Simulation summary

wz-AlN:Be,Ti with 8.33% Be and 8.33% Ti as percentages of all cation sites (unstressed, disorder represented by a single Al40Be4Ti4N48 quasirandom cell) was studied in r²SCAN+rVV10, where its crystal volume per cation-sublattice site equals 20.61 Å3, its c/a ratio equals 1.586 and its average internal parameter u equals 0.3839. Within HSE06 ΔSCF on r²SCAN+rVV10 geometries, a Br atom (bonded to Al of the surface) of reacted SiBr4 (split into Br3HOSi (with OH from the slab, with no bond to the surface) and Br (on Al)) on am-Al2O3 with a surface OH concentration of 7.2 per nm² (coverage 0.90 × 10¹⁴ cm⁻²) (remark: its lab check passed, but had no case like this; one small patch, and a learned potential made the glass; the surface is metastable, as it has a lower form; other products may be lower) is found to have a binding energy E_b of the bromine 3d5/2 level with respect to the vacuum level of the surface without adsorbates (calibrated to one measured line) of 73.91 eV.